Simulation summary

When an extra La atom in densified amorphous SiO2 (mean over cells' lowest sites) is calculated with DD-PBE0 on r2SCAN geometries (remark: not checked against measurements; the glass is a bond-switching model), the (3+/+) CTL above the VBM is 5.18 eV.

We ran HISS on a defect pair of a Hf-for-Si substitution and a Ge-for-Si substitution (Hf_Si–Ge_Si) in β-silicon nitride (spin magnetic moments of 1 and 0 μB in charge states -1 and -2, respectively, metastable in charge state -1) (remark: it has rearranged away from the named sites; one charge is never the lowest (negative U); this method missed its lab check) and found that its (-/2-) CTL above the VBM is 3.59 eV and its (-/2-) CTL below the CBM is 3.04 eV.